Computed values

r²SCAN ΔSCF on r²SCAN+rVV10 geometries gives an O atom (in ClMoO2; bonded to Mo) of the adsorbed product of the step MoO2Cl2 → MoO2Cl* + Cl* on p(2×2) asymmetric-dimer reconstruction of clean Ge(100) (adsorption density 0.78 nm⁻²) (remark: not checked against measurements; the product may have lower forms; less sure, as electrons probably drifted into a level that the hole pulls down) a core-level O 1s binding-energy shift (relative to O bonded to Mo in gaseous MoO2Cl2) of -2.88 eV and a final-state (screening) part of the O 1s shift (relative to O bonded to Mo in gaseous MoO2Cl2) of -2.58 eV.
rev-vdW-DF2 predicts that CH3CH2CHCH2 adsorbed on Mo(110) has a shortest bond from adsorbate C to surface Mo of 2.18 Å, a shortest bond from adsorbate H to surface Mo of 2.03 Å, a longest C-H bond length within the adsorbate of 1.16 Å and a longest C-C bond length within the adsorbate of 1.53 Å.
HSE06 on r²SCAN geometries predicts that an H atom (of a hydroxyl; nearest O at 0.972 and 2.23 Å; its O has In at 2.17 Å (which has 5 O), In at 2.29 Å (5 O), In at 2.38 Å (5 O)) at an O vacancy holding two H (charge +2; as one H on metal and a hydroxyl; the missing O was bonded to 4 In; nearest metals In at 2.0 Å, In at 2.2 Å, In at 2.3 Å, In at 2.5 Å and Ga at 3.5 Å) in amorphous In-Ga-Zn oxide (In:Ga:Zn = 3:1:2) (remark: such values missed their lab check, which had only other elements; a learned potential made the glass; includes a lasting rearrangement of the glass) has a quadrupole coupling C_Q of ²H of 0.282 MHz and a field-gradient asymmetry η of 0.04.
r²SCAN+rVV10 gives the etch step (*Si)2(*SiF)SiF + NH3(g) → (*Si)2(*SiF)Si(NH2) + HF(g) (NH3 replacing F) on F-terminated Si(100)-(2×1) (one F per dimer atom) (simulation cell of 1.18 nm²) (remark: not checked against measurements) an adsorption energy before reaction (negative if bound) of -0.60 eV, a reaction energy (from the separated reactants to the separated products) of 0.56 eV, a reaction energy (from the separated reactants to the adsorbed products, before desorption) of -0.03 eV and a desorption energy of the gaseous product of 0.59 eV.
r²SCAN predicts that wurtzite GaN:Be (12.5% of cation sites) with compensating N vacancies (4.17% of N sites) (σ = 0, single SQS configuration, Ga42Be6N46) (remark: not checked against measurements) has an electromechanical coupling kt² of 1.4 %.
rev-vdW-DF2 gives Rh(CH2CHCH2)(CH2CHCH)(ads) → Rh(CH2CHCH2)(ads) + CH2CHCH(ads) on Rh(211) (remark: the saddle has no imaginary mode on a rigid slab) a Rh-C distance in the transition state (breaking bond) of 2.85 Å, a net Bader charge on the adsorbate in the transition state of -0.36 e and a zero-point correction to the forward barrier of 0.03 eV.
r²SCAN + Boltzmann transport with a constant mean free path predicts that CaZn2Si2 in #139 (DFT-r2SCAN optimised crystal structure) (remark: not checked against measurements) has a transverse orbital magnetoresistance Δρ/ρ (averaged over three axes, with field times mean free path at 100 T nm) of 3.1 %, a transverse orbital magnetoresistance Δρ/ρ (averaged over three axes, with field times mean free path at 1000 T nm) of 73 %, a longitudinal orbital magnetoresistance Δρ/ρ (averaged over three axes, with field times mean free path at 100 T nm) of 1.7 % and a longitudinal orbital magnetoresistance Δρ/ρ (averaged over three axes, with field times mean free path at 1000 T nm) of 25 %.
r²SCAN+rVV10 predicts that a substrate-free film of 26 cation planes cut parallel to (210) from a halite-type MgO crystal (Fm-3m) (clean slab) (remark: not checked against measurements) has a surface stress along the cell's 4.19 Å edge (positive if tensile) of 4.89 N/m, a surface stress perpendicular to the cell's 4.19 Å edge (positive if tensile) of -1.79 N/m and a magnitude of the shear surface stress along the cell's 4.19 Å edge of 0.00 N/m.
DFT-LDA gives rock-salt MgO ((111) film clamped to the lattice of VN, space group R-3m, pseudocubic axes a ≤ b ≤ c, single domain at 0 K and fixed strain) (remark: not checked against measurements; r2SCAN+rVV10 misses the rise in permittivity seen in real (Be,Mg)O films) a mean static permittivity of 8.35, a static permittivity normal to the film of 8.38, a static permittivity along a of 8.35, a static permittivity along b of 8.35 and a static permittivity along c of 8.35.
HSE06 on r²SCAN geometries predicts that a Ga atom (bonded to 4 O; 3.12 Å from the defect) at interstitial H (charge -1; as a hydroxyl; nearest metals Ga at 2.5 Å, Ga at 2.5 Å, Ga at 2.7 Å, Ga at 3.0 Å and Ga at 3.1 Å) in amorphous In-Ga oxide (In:Ga = 1:5) (remark: such values missed their lab check; a learned potential made the glass; metals trap two of the electrons, and in HSE06 such forms are almost never as stable as charge +1; includes a lasting rearrangement of the glass) has a quadrupole coupling C_Q of ⁷¹Ga of 12.7 MHz.
RPBE//rev-vdW-DF2 gives a layer of Cl adatoms on the Si-terminated C49-TiSi2(021) surface (a < c < b setting) (in-plane cell area 1.36 nm²) (remark: not checked against measurements; the surface itself rearranges; may be far too high, as forms that rebuild the surface were set aside) a mean formation energy per adsorbate (12.5 per nm², against Cl2(g)) of -1.19 eV.
r²SCAN-D4//ωB97X-D3(BJ) gives the gas-phase DEA reaction SF5Br + e⁻ → SF4Br + F⁻ (remark: not checked against measurements; a species has a lower, rearranged form) a thermochemical threshold energy at 0 K of 0.81 eV.
PBE0-D3(BJ)//ωB97X-D3(BJ) gives the product complex that precedes separation into SiCl2(CH2CH2CH3) and SiCl(OSiH3)3 in the vapor-phase SiCl3(CH2CH2CH3) + Si(OSiH3)3 reaction (doublet; second reactant: a molecular model of an E′ centre, which is a threefold Si with an unpaired electron; surface modeled: silica) (remark: not checked against measurements) an enthalpy at 298 K relative to the separated reactants of -58.1 kJ/mol.
r²SCAN+rVV10//rev-vdW-DF2 gives NH2NH adsorbed on N/Ti-terminated TiN(100) (remark: the same calculation in rev-vdW-DF2 missed its lab check) a formation energy (against NH3(g) and H2(g)) of 0.93 eV.
LAK on r²SCAN geometries gives an O atom (neighbours Ga at 1.85 Å (which has 3 O), Zn at 1.93 Å (4 O), In at 2.09 Å (6 O); 3.51 Å from the defect) at an O vacancy (charge +1; the missing O was bonded to 1 In, 1 Ga and 1 Zn; nearest metals Zn at 1.9 Å, Ga at 2.0 Å, In at 2.6 Å, Ga at 2.6 Å and In at 2.9 Å) in amorphous InGaZnO4 (remark: a learned potential made the glass; it may ionize in a larger cell; this form is never the stable one in HSE06) a net s spin on the atom (in its PAW sphere) of 0.003 electrons and a net p spin on the atom (in its PAW sphere) of 0.055 electrons.
r²SCAN on HSE06 geometries predicts that N incorporated on the O sublattice complexed with interstitial H (N_{O}–H_{i}) in corundum (alumina) (q = +1, S = 1/2, approximately C1 symmetry) has a net spin on all the Al atoms of 0.02 electrons, a net spin on all the H atoms of 0.03 electrons, a net spin on all the N atoms of 0.61 electrons and a net spin on all the O atoms of 0.34 electrons.